First-principles data

| Crystal | Symmetry | Case | Method | Remark | Total spin magnetic moment of the cell [μB] | Largest local spin magnetic moment μ_spin [μB] |
|---|---|---|---|---|---|---|
| orthorhombic magnesium silicon nitride | Pna21, no. 33 | carbon replacing nitrogen (site 1 of 2), on 1 of 16 sublattice sites | LDA | - | 0.999 | 0.294 |
| delafossite copper indium oxide | - | neutral indium vacancy, supercell of 28 atoms | r2SCAN | - | 2.999 | 0.326 |
| Mg2Cd2S3Se | Cmmm, no. 65 | antimony replacing selenium, 1-in-4 doping, with -1% equibiaxial strain parallel to (010), a {001} plane of the underlying tetragonal lattice | PBE | doubtful: the moment doesn't fit the electron count, so bands are partly filled on this k-mesh | 0.587 | 0.112 |
| Li2MgMn3O8 | R-3m, no. 166 | neutral lithium vacancy, supercell of 28 atoms | PBEsol | - | 17 | 2.718 |
| InAl3O6 | R3, no. 146 | lead replacing indium, on 1 of 4 sublattice sites | TPSS | - | 1 | 0.243 |
| alpha-bismuth ferrite | - | tin replacing iron, on 1 of 6 sublattice sites | PBE | doubtful: the moment doesn't fit the electron count, so bands are partly filled on this k-mesh | 4.422 | 3.708 |
| CdZnTe2 | R3m, no. 160 | neutral zinc vacancy, supercell of 28 atoms | PBEsol+D3(BJ) | doubtful | 0.265 | 0.057 |
| BSbO4 | I41/amd, no. 141 | molybdenum replacing antimony, 25% Mo-doped | WC | - | 0.969 | 0.534 |
| scheelite-type silver perrhenate | - | neutral silver vacancy, supercell of 48 atoms | r2SCAN | - | 1 | 0.114 |
| KNiPS4 | P42/mnm, no. 136 | neutral phosphorus vacancy, supercell of 28 atoms | PBEsol | - | 1.001 | 0.342 |
| Mn3Se2Te | P-3m1, no. 164 | chlorine replacing tellurium, on 1 of 6 sublattice sites | PBEsol | doubtful | 0.131 | 3.956 |
| KAlGeO4 | P31c, no. 159 | bismuth replacing germanium, on 1 of 6 sublattice sites | PBEsol | - | 1 | 0.208 |